Simulation summary

LuSc3Ge4 [Cm] by PBEsol -> compression modulus 97 GPa